DFT results

Calculations on the reaction [C2H3O2]* + MoO2Cl2 → Cl* + [C2H3O2]MoO2Cl* at a full inhibitor layer of acetic acid (bound by AcOH → C2H3O2* + ½ H2; 7.6 per nm²) on clean (0001) facet of Ru (lateral cell area: 1.57 nm²) with r2SCAN+rVV10 (remark: not checked against measurements) yield an energy change of reaction from isolated reactants to adsorbed products of 0.27 eV.

With rev-vdW-DF2, we obtain for the decomposition of surface-bound SiHCl to surface-bound SiCl and hydrogen adatom on Mo(321) (remark: not checked against measurements) a ΔE_rxn (species adsorbed separately) of -0.51 eV.